DFT results

Q: What does DFT (r2SCAN) give for a (10-10) slab of trigonal Mg6Sn2Sb (space group P-3m1)?
A: The surface energy γ is 0.43 J m⁻².

Task: estimate the DFT (r2SCAN) result for the (130) surface of SrAuAl4 (space group Cmcm) (remark: perhaps lowered by a distortion).
Answer: surface energy γ 0.88 J m⁻²

Q: What does DFT (r2SCAN) give for a (1 0 0) slab of tetragonal Tl2GaGe2Si2BO12 (space group I-4)?
A: The surface energy γ is 1.12 J m⁻².

Task: estimate the DFT (r2SCAN) result for a (5 1 1) slab of cubic Rb6CaF8 (space group Fm-3m).
Answer: surface energy γ 0.32 J m⁻²

Task: estimate the DFT (r2SCAN) result for a (0 1 0) slab of orthorhombic HfTa2Bi (space group Cmcm).
Answer: surface energy γ 0.73 J m⁻²

Q: What does DFT (r2SCAN) give for the (100) surface of CsSnSb (space group Pnma)?
A: The surface energy γ is 0.14 J m⁻².

Task: estimate the r2SCAN+rVV10 result for a (0 0 1) slab of triclinic LiAgTe6 (space group P1).
Answer: surface energy γ 0.45 J m⁻²

Q: What does DFT (r2SCAN) give for a (1 1 0) slab of cubic ThCoBi (space group F-43m) (treated as non-magnetic)?
A: The surface energy γ is 1.06 J m⁻².

Q: What does DFT (r2SCAN) give for a (11-22) slab of hexagonal ordered W0.5Mo1.5N3 (space group P63/mcm)?
A: The surface energy γ is 2.36 J m⁻².

Q: What does DFT (r2SCAN) give for a (2 1 1) slab of pyrochlore Gd2Mn2O7?
A: The surface energy γ is 1.78 J m⁻².

Q: What does DFT (r2SCAN) give for the (031) surface of Hf2AlSi2 (space group Immm)?
A: The surface energy γ is 1.64 J m⁻².

Task: estimate the DFT-PBEsol result for a (1 1 0) slab of tetragonal Pd4Ag3Cd (space group I4/mmm).
Answer: surface energy γ 1.43 J m⁻²

Task: estimate the DFT (r2SCAN) result for the (110) surface of Be2Mn2Al3Rh5Se16 (space group P2/m) (remark: may be polar).
Answer: surface energy γ 0.66 J m⁻²

Task: estimate the DFT (r2SCAN) result for a (11-22) slab of hexagonal V5MoN6 (space group P-62m).
Answer: surface energy γ 3.11 J m⁻²

Q: What does DFT (r2SCAN) give for a (3 1 1) slab of cubic Zr2GeN4 (space group Fd-3m)?
A: The surface energy γ is 1.40 J m⁻².

Q: What does r2SCAN+rVV10 give for a (1 0 2) slab of tetragonal Cu2BeSnTe4 (space group I-4) (remark: may be polar)?
A: The surface energy γ is 0.56 J m⁻².